Calculated properties

compound  system  theory  remark  result
amorphous indium zinc oxide with an atomic In:Zn ratio of 5:1  O atom (bonded to 3 In and 1 Zn; 3.89 Å from the defect) at interstitial H (charge -1; as a hydroxyl; nearest metals In at 2.6 Å, In at 2.7 Å, In at 2.8 Å, In at 2.9 Å and In at 2.9 Å)  DFT-r2SCAN  such values missed their lab check; a learned potential made the glass; it may ionize in a larger cell; metals trap two of the electrons, and in HSE06 such forms are almost never as stable as charge +1; includes a lasting rearrangement of the glass  ¹⁷O quadrupolar coupling constant C_Q -3.04 MHz; quadrupole asymmetry parameter η 0.82
amorphous InGaZnO4 of low density (5.53 g/cm³)  O atom (bonded to 2 In and 1 Ga; 1.94 Å from the defect) at interstitial H (charge -1; as a hydroxyl; nearest metals In at 2.6 Å, In at 2.7 Å, In at 2.9 Å, Ga at 3.1 Å and In at 3.3 Å)  HSE06 on r2SCAN geometries  such values missed their lab check; a learned potential made the glass; metals trap two of the electrons, and in HSE06 such forms are almost never as stable as charge +1  ¹⁷O quadrupolar coupling constant C_Q 4.30 MHz
amorphous indium gallium oxide with an atomic In:Ga ratio of 3:1  O atom (bonded to 2 In and 1 Ga; 3.21 Å from the defect) at interstitial H (charge +1; as a hydroxyl; nearest metals In at 2.6 Å, In at 2.6 Å, Ga at 2.8 Å, In at 2.8 Å and In at 3.2 Å)  HSE06 on r2SCAN geometries  such values missed their lab check; a learned potential made the glass; includes a lasting rearrangement of the glass  ¹⁷O quadrupolar coupling constant C_Q 5.75 MHz
amorphous phase of In-Ga-Zn-O with 1:1:2 cation stoichiometry  O atom (bonded to 1 In, 1 Ga and 1 Zn; 3.26 Å from the defect) at an O vacancy holding one H (charge +1; as H on metal; the missing O was bonded to 1 In and 2 Zn; nearest metals Zn at 1.8 Å, Zn at 1.9 Å, In at 2.8 Å, Zn at 2.8 Å and Zn at 3.3 Å)  DFT-r2SCAN  such values missed their lab check; a learned potential made the glass; the sign means little, as η is near 1  ¹⁷O quadrupolar coupling constant C_Q 3.22 MHz; quadrupole asymmetry parameter η 1
amorphous phase of In-Ga-Zn-O with 4:1:1 cation stoichiometry  O atom (bonded to 1 In, 1 Ga and 1 Zn; 3.13 Å from the defect) at interstitial H (charge +1; as a hydroxyl; nearest metals Ga at 2.4 Å, In at 2.7 Å, In at 2.7 Å, Ga at 2.9 Å and Ga at 3.1 Å)  HSE06 on r2SCAN geometries  such values missed their lab check; a learned potential made the glass  ¹⁷O quadrupolar coupling constant C_Q 4.72 MHz
amorphous phase of In-Ga-Zn-O with 2:1:2 cation stoichiometry  O atom (bonded to 2 In, 1 Ga and 1 Zn; 3.38 Å from the defect) at an O vacancy holding one H (charge -1; as H on metal; the missing O was bonded to 2 In and 2 Zn; nearest metals In at 2.2 Å, In at 2.2 Å, Zn at 2.5 Å, Zn at 2.9 Å and Zn at 3.0 Å)  LAK on r2SCAN geometries  such values missed their lab check; a learned potential made the glass; it may ionize in a larger cell; metals trap two of the electrons, and in HSE06 such forms are almost never as stable as charge +1; includes a lasting rearrangement of the glass  ¹⁷O quadrupolar coupling constant C_Q 1.28 MHz
amorphous phase of In-Ga-Zn-O with 1:3:6 cation stoichiometry  O atom (bonded to 1 In and 2 Zn; 2.67 Å from the defect) at an O vacancy (charge +2; the missing O was bonded to 1 In, 2 Ga and 1 Zn; nearest metals Zn at 2.3 Å, In at 2.6 Å, Ga at 2.8 Å, Ga at 2.9 Å and Ga at 3.1 Å)  DFT-r2SCAN  such values missed their lab check; a learned potential made the glass  ¹⁷O quadrupolar coupling constant C_Q 5.99 MHz; quadrupole asymmetry parameter η 0.42
amorphous phase of In-Ga-Zn-O with 10:1:1 cation stoichiometry  O atom (bonded to 3 In and 1 Ga; 3.83 Å from the defect) at interstitial H (charge -1; as a hydroxyl; nearest metals In at 2.5 Å, In at 2.6 Å, In at 2.8 Å, In at 2.8 Å and Zn at 3.4 Å)  DFT-r2SCAN  such values missed their lab check; a learned potential made the glass; it may ionize in a larger cell; metals trap two of the electrons, and in HSE06 such forms are almost never as stable as charge +1  ¹⁷O quadrupolar coupling constant C_Q 2.38 MHz; quadrupole asymmetry parameter η 0.88